Computed values

Crystal & Space group & Functional & Net moment [μB/atom] \\
\hline
hexagonal CoAg & P$\bar{6}$m2 & PBEsol & 0.84 \\